Calculated properties

Calculations on Ba4Zn2AgAl in Pmm2 with PBEsol yield a formation energy from the elements of -0.16 eV per atom.

With B3PW91, we obtain for Sn₃GeSe₄S₄ in P1 a calculated E_g of 2.76 eV.

With r2SCAN, we obtain for neutral v_Ni (12-fold site) in LaNi₆Si₄ in P6̄m2 (33-atom host supercell) a near-Fermi-level density of states (DOS, window half-width ≈ 0.4 eV) of 0.559 states/eV per atom.

With r²SCAN+SOC, we obtain for neutral Ptᵢ in Zr₄IrPt in P4/mcc (24-atom host supercell) (remark: doubtful: the average over energy may be far from the value at the Fermi level itself, and can even change the other way) a near-Fermi-level density of states (DOS, window half-width ≈ 0.4 eV) of 0.954 states/eV per atom.

Calculations on SrIr₄In₆ in I4̄2m with PET-OMat-S (machine-learned potential) yield a single-crystal elastic constant C44 of 31.02 GPa, a ν_H of 0.360, a polycrystalline longitudinal elastic wave velocity v_l of 3.633 km s⁻¹, a transverse wave speed c_T in a polycrystalline solid of 1.698 km s⁻¹ and a Debye characteristic temperature from elastic data of 200.9 K.

Calculations on ScPb2BiO6 in P21/c with v2-sregTM yield a calculated max. energy gap near E_F of 1.340 eV and a calculated energy gap between occupied and unoccupied states of 1.340 eV.

Calculations on LaAg₃Zn₂ in P6/mmm with r2SCAN yield a cell parameter a of 5.676 Å and a unit-cell parameter c of 4.292 Å.

Calculations on neutral v_Zn in Y₂CoZn in P4/mmm (32-atom host supercell) with PBEsol+DMFT yield a largest long-lived d-shell local moment in the paramagnetic state of 0.653 μ_B and a max. d-shell μ_inst of 1.551 μ_B.

With MACE-MPA-0 (machine-learned potential), we obtain for Mn₃Cr₅Fe₃Si₅ in R3m a volume of 11.2 A^3/atom.

With MS-B86bl, we obtain for ScHf₄N₄(0 0 1) in I4/m (film thickness 9.0 Å) (remark: doubtful: it includes the strain energy of another functional's geometry) a surface energy γ of 1.49 J m-2.

With vdW-DF-cx, we obtain for a sheet of WMoS3Se in C2/m (1 layer) (remark: doubtful) an IP of 5.59 eV.

With PET-OMat-S+D3(BJ) (machine-learned potential), we obtain for Pb_Sb (next to 6 Se) in ScSbSe₂Te in P1 (1 of 6 replaced) a substitution energy E_sub of -0.34 eV.

Calculations on In_Sn (site 1 of 2) in LaRh₄Sn₆ in I4̄2m (1 of 18 replaced) with r²SCAN+SOC (remark: doubtful: it includes the strain energy of another functional's geometry) yield a substitution energy E_sub of -0.34 eV.

With PBEsol, we obtain for NbWMo₃(1 0 0) in I4mm (film thickness 7.9 Å) a surface energy γ of 3.70 J m-2.

Calculations on YAl₂InN₄ in P2/m with r2SCAN yield a harmonic average of the effective mass of holes over crystal directions of 0.601 mₑ and a maximum zone-centre phonon frequency ω_max of the modelled cell of 666.1 cm⁻¹.

Calculations on Sb2Se2Te in R-3m with AM05 yield a calculated max. energy gap near E_F of 0.422 eV and a calculated energy gap between occupied and unoccupied states of 0.422 eV.

With r²SCAN+D3(BJ), we obtain for a 2D slab of TiMo₄S₈Se₂ in Cm (layer count 2) (remark: doubtful) an electron work function of 5.78 eV.

Calculations on neutral Hᵢ in Zr₂Ta₂WC₅ in C2/m (30-atom host supercell) with vdW-DF3-opt1 yield a near-Fermi-level density of states (DOS, window half-width ≈ 0.4 eV) of 0.271 states/eV per atom.

Calculations on RhAg₃Zn₄(1 1 0) in P4/mmm (film thickness 8.6 Å) with r²SCAN+D3(BJ)-ATM (remark: doubtful) yield a near-Fermi-level density of states (DOS, window half-width ≈ 0.2 eV) of 0.408 states/eV per atom.

Calculations on Sc2Zr2Fe2Si3Ge in Cm with HSE06 yield a calculated E_g of 0.00 eV.

With HSE06, we obtain for Au₈ZnAl₂(0 0 1) in P1̄ (film thickness 6.6 Å) a calculated E_g of 0.00 eV.

With HSE06+D3(BJ), we obtain for a 2D slab of Hf₂TaS₄Se₂ in C2/m (layer count 2) a calculated E_g of 0.00 eV.

With r2SCAN, we obtain for YMnAu₄(1 1 0) in P4/mmm (film thickness 7.5 Å) a magnetic moment per atom of 0.78 μB per atom.

Calculations on RbAgO₂ in C2/c with r²SCAN+D3(BJ) yield a volume of 21.4 A^3/atom.